Simulation summary

Calculations on Mg14SnSb (P-6m2) with r²SCAN yield an Im ε$_{inter}$ at ħω = 0.5 eV of 105, an Im ε$_{inter}$ at ħω = 0.75 eV of 103, an Im ε$_{inter}$ at ħω = 1 eV of 85, an Im ε$_{inter}$ at ħω = 1.25 eV of 56, an Im ε$_{inter}$ at ħω = 1.5 eV of 46 and an Im ε$_{inter}$ at ħω = 2 eV of 21.

Calculations on Al$_{2}$Au$_{6}$Zr (P$\bar{3}$m1) with r²SCAN yield an Im ε$_{inter}$ at ħω = 0.5 eV of 75, an Im ε$_{inter}$ at ħω = 0.75 eV of 48, an Im ε$_{inter}$ at ħω = 1 eV of 36, an Im ε$_{inter}$ at ħω = 1.25 eV of 29, an Im ε$_{inter}$ at ħω = 1.5 eV of 25 and an Im ε$_{inter}$ at ħω = 2 eV of 14.

With r²SCAN, we obtain for Ba$_{2}$GePt (Amm2) an Im ε$_{inter}$ at ħω = 0.5 eV of 21, an Im ε$_{inter}$ at ħω = 0.75 eV of 18, an Im ε$_{inter}$ at ħω = 1 eV of 17, an Im ε$_{inter}$ at ħω = 1.25 eV of 13, an Im ε$_{inter}$ at ħω = 1.5 eV of 13 and an Im ε$_{inter}$ at ħω = 2 eV of 8.1.

Calculations on Ba2PdAu3 (Pmm2) with r²SCAN yield an Im ε$_{inter}$ at ħω = 0.5 eV of 30, an Im ε$_{inter}$ at ħω = 0.75 eV of 13, an Im ε$_{inter}$ at ħω = 1 eV of 9.0, an Im ε$_{inter}$ at ħω = 1.25 eV of 12, an Im ε$_{inter}$ at ħω = 1.5 eV of 13 and an Im ε$_{inter}$ at ħω = 2 eV of 11.

With r²SCAN, we obtain for PtY$_{6}$Zn$_{5}$ (Cmmm) an Im ε$_{inter}$ at ħω = 3 eV of 12 and an Im ε$_{inter}$ at ħω = 5 eV of 5.7.

With r²SCAN, we obtain for AuRh$_{2}$Zr (P4/mmm) an Im ε$_{inter}$ at ħω = 0.5 eV of 21, an Im ε$_{inter}$ at ħω = 0.75 eV of 27, an Im ε$_{inter}$ at ħω = 1 eV of 20, an Im ε$_{inter}$ at ħω = 1.25 eV of 17, an Im ε$_{inter}$ at ħω = 1.5 eV of 15 and an Im ε$_{inter}$ at ħω = 2 eV of 33.

Calculations on Au$_{10}$In$_{3}$ (P6$_{3}$/m) with r²SCAN yield an Im ε$_{inter}$ at ħω = 3 eV of 8.6 and an Im ε$_{inter}$ at ħω = 5 eV of 4.2.

With r²SCAN, we obtain for GaPt$_{6}$Zr (P4/mmm) an Im ε$_{inter}$ at ħω = 0.5 eV of 16, an Im ε$_{inter}$ at ħω = 0.75 eV of 24, an Im ε$_{inter}$ at ħω = 1 eV of 23, an Im ε$_{inter}$ at ħω = 1.25 eV of 25, an Im ε$_{inter}$ at ħω = 1.5 eV of 36 and an Im ε$_{inter}$ at ħω = 2 eV of 28.

With r²SCAN+rVV10, we obtain for BiGaSe (P3m1) an Im ε$_{inter}$ at ħω = 0.5 eV of 0.00, an Im ε$_{inter}$ at ħω = 0.75 eV of 0.00, an Im ε$_{inter}$ at ħω = 1 eV of 0.00, an Im ε$_{inter}$ at ħω = 1.25 eV of 0.18, an Im ε$_{inter}$ at ħω = 1.5 eV of 0.40 and an Im ε$_{inter}$ at ħω = 2 eV of 2.1.

With r²SCAN, we obtain for Mo2Ga4Al3 (C2/m) an Im ε$_{inter}$ at ħω = 3 eV of 23 and an Im ε$_{inter}$ at ħω = 5 eV of 19.

Calculations on MoTiZn$_{6}$ (P4/mmm) with r²SCAN yield an Im ε$_{inter}$ at ħω = 3 eV of 13 and an Im ε$_{inter}$ at ħω = 5 eV of 15.

With r²SCAN, we obtain for Ge$_{2}$In$_{3}$IrSr$_{3}$ (P$\bar{6}$2m) an Im ε$_{inter}$ at ħω = 0.5 eV of 10, an Im ε$_{inter}$ at ħω = 0.75 eV of 13, an Im ε$_{inter}$ at ħω = 1 eV of 23, an Im ε$_{inter}$ at ħω = 1.25 eV of 22, an Im ε$_{inter}$ at ħω = 1.5 eV of 22 and an Im ε$_{inter}$ at ħω = 2 eV of 22.

Calculations on Mo$_{3}$Nb$_{4}$Rh (Pmmm) with r²SCAN yield an Im ε$_{inter}$ at ħω = 3 eV of 21 and an Im ε$_{inter}$ at ħω = 5 eV of 19.

Calculations on B$_{4}$Fe$_{2}$Mg (Immm) with r²SCAN yield an Im ε$_{inter}$ at ħω = 0.5 eV of 35, an Im ε$_{inter}$ at ħω = 0.75 eV of 35, an Im ε$_{inter}$ at ħω = 1 eV of 31, an Im ε$_{inter}$ at ħω = 1.25 eV of 33, an Im ε$_{inter}$ at ħω = 1.5 eV of 31 and an Im ε$_{inter}$ at ħω = 2 eV of 22.

Calculations on BaMgRhSr (R3m) with r²SCAN+rVV10 yield an Im ε$_{inter}$ at ħω = 0.5 eV of 37, an Im ε$_{inter}$ at ħω = 0.75 eV of 33, an Im ε$_{inter}$ at ħω = 1 eV of 23, an Im ε$_{inter}$ at ħω = 1.25 eV of 19, an Im ε$_{inter}$ at ħω = 1.5 eV of 17 and an Im ε$_{inter}$ at ħω = 2 eV of 10.

Calculations on Ni8Au (I4/mmm) with r²SCAN yield an Im ε$_{inter}$ at ħω = 3 eV of 9.6 and an Im ε$_{inter}$ at ħω = 5 eV of 5.4.

Calculations on Ga$_{3}$Pd$_{2}$Y (P6/mmm) with r²SCAN yield an Im ε$_{inter}$ at ħω = 3 eV of 11 and an Im ε$_{inter}$ at ħω = 5 eV of 9.4.

With r²SCAN, we obtain for ScAuAs2 (P4/nmm) an Im ε$_{inter}$ at ħω = 0.5 eV of 32, an Im ε$_{inter}$ at ħω = 0.75 eV of 26, an Im ε$_{inter}$ at ħω = 1 eV of 22, an Im ε$_{inter}$ at ħω = 1.25 eV of 23, an Im ε$_{inter}$ at ħω = 1.5 eV of 24 and an Im ε$_{inter}$ at ħω = 2 eV of 21.

With r²SCAN, we obtain for FeTa$_{3}$ (Pm$\bar{3}$n) an Im ε$_{inter}$ at ħω = 0.5 eV of 90, an Im ε$_{inter}$ at ħω = 0.75 eV of 89, an Im ε$_{inter}$ at ħω = 1 eV of 68, an Im ε$_{inter}$ at ħω = 1.25 eV of 54, an Im ε$_{inter}$ at ħω = 1.5 eV of 54 and an Im ε$_{inter}$ at ħω = 2 eV of 34.

With r²SCAN, we obtain for IrPdSi$_{2}$ (Pmc2$_{1}$) an Im ε$_{inter}$ at ħω = 0.5 eV of 13, an Im ε$_{inter}$ at ħω = 0.75 eV of 20, an Im ε$_{inter}$ at ħω = 1 eV of 11, an Im ε$_{inter}$ at ħω = 1.25 eV of 10, an Im ε$_{inter}$ at ħω = 1.5 eV of 15 and an Im ε$_{inter}$ at ħω = 2 eV of 16.

With r²SCAN, we obtain for La$_{4}$MgNi (F$\bar{4}$3m) an Im ε$_{inter}$ at ħω = 0.5 eV of 108, an Im ε$_{inter}$ at ħω = 0.75 eV of 71, an Im ε$_{inter}$ at ħω = 1 eV of 57, an Im ε$_{inter}$ at ħω = 1.25 eV of 43, an Im ε$_{inter}$ at ħω = 1.5 eV of 34 and an Im ε$_{inter}$ at ħω = 2 eV of 19.

With r²SCAN, we obtain for Au$_{5}$InZn (Cmcm) an Im ε$_{inter}$ at ħω = 0.5 eV of 70, an Im ε$_{inter}$ at ħω = 0.75 eV of 37, an Im ε$_{inter}$ at ħω = 1 eV of 29, an Im ε$_{inter}$ at ħω = 1.25 eV of 30, an Im ε$_{inter}$ at ħω = 1.5 eV of 29 and an Im ε$_{inter}$ at ħω = 2 eV of 17.

With r²SCAN, we obtain for CaPtZn$_{2}$ (Pnma) an Im ε$_{inter}$ at ħω = 0.5 eV of 71, an Im ε$_{inter}$ at ħω = 0.75 eV of 48, an Im ε$_{inter}$ at ħω = 1 eV of 30, an Im ε$_{inter}$ at ħω = 1.25 eV of 24, an Im ε$_{inter}$ at ħω = 1.5 eV of 21 and an Im ε$_{inter}$ at ħω = 2 eV of 15.

Calculations on Sr3Pd7Ag2 (R-3m) with r²SCAN yield an Im ε$_{inter}$ at ħω = 3 eV of 10 and an Im ε$_{inter}$ at ħω = 5 eV of 5.0.

With r²SCAN, we obtain for Ir$_{5}$YZr$_{4}$ (P4/mmm) an Im ε$_{inter}$ at ħω = 3 eV of 14 and an Im ε$_{inter}$ at ħω = 5 eV of 12.

Calculations on C$_{2}$GaNb$_{4}$Sn (P$\bar{6}$m2) with r²SCAN yield an Im ε$_{inter}$ at ħω = 3 eV of 17 and an Im ε$_{inter}$ at ħω = 5 eV of 13.

With r²SCAN, we obtain for Y2Ir2Zn (C2/c) an Im ε$_{inter}$ at ħω = 3 eV of 15 and an Im ε$_{inter}$ at ħω = 5 eV of 7.3.

With r²SCAN+rVV10, we obtain for AuBi$_{2}$Ca$_{4}$ (R$\bar{3}$m) an Im ε$_{inter}$ at ħω = 3 eV of 12 and an Im ε$_{inter}$ at ħω = 5 eV of 4.6.

With r²SCAN, we obtain for CaPd3In2 (P63/mmc) an Im ε$_{inter}$ at ħω = 0.5 eV of 90, an Im ε$_{inter}$ at ħω = 0.75 eV of 45, an Im ε$_{inter}$ at ħω = 1 eV of 22, an Im ε$_{inter}$ at ħω = 1.25 eV of 13, an Im ε$_{inter}$ at ħω = 1.5 eV of 11 and an Im ε$_{inter}$ at ħω = 2 eV of 6.3.

Calculations on CuOSbY (P4/nmm) with r²SCAN yield an Im ε$_{inter}$ at ħω = 3 eV of 4.0 and an Im ε$_{inter}$ at ħω = 5 eV of 6.7.

Calculations on Ir$_{2}$MgSc$_{4}$Zn (R$\bar{3}$m) with r²SCAN yield an Im ε$_{inter}$ at ħω = 0.5 eV of 51, an Im ε$_{inter}$ at ħω = 0.75 eV of 35, an Im ε$_{inter}$ at ħω = 1 eV of 26, an Im ε$_{inter}$ at ħω = 1.25 eV of 16, an Im ε$_{inter}$ at ħω = 1.5 eV of 12 and an Im ε$_{inter}$ at ħω = 2 eV of 11.

With r²SCAN, we obtain for AlAu$_{2}$LaSn (P4/nmm) an Im ε$_{inter}$ at ħω = 3 eV of 12 and an Im ε$_{inter}$ at ħω = 5 eV of 7.0.